## Mg_2/β-Si3N4(10-10) with surface NH2 and NH densities of 4.5 and 4.5 nm⁻², respectively, lowest-energy geometry found, no chemical reaction with the support
r2SCAN+rVV10 results
remark: this method missed its lab check
per-atom dissociation energy of the supported cluster into isolated adatoms: 0.14 eV
detachment energy of one atom to an isolated adatom: 0.28 eV
E_f/atom, referenced to the bulk metal: 1.32 eV
Eb/n relative to isolated gas-phase atoms (positive = bound): 0.50 eV